## amorphous InGaZnO4, O atom (bonded to 1 In, 1 Ga and 3 Zn; 3.21 Å from the defect) at an O vacancy holding two H (charge +2; as one H on metal and a hydroxyl; the missing O was bonded to 1 Ga and 3 Zn; nearest metals Zn at 1.8 Å, Zn at 1.9 Å, Zn at 2.7 Å, Ga at 3.1 Å and In at 3.4 Å)
HSE06 on r²SCAN geometries results
remark: such values missed their lab check; a learned potential made the glass
quadrupole coupling C_Q of ¹⁷O: -2.87 MHz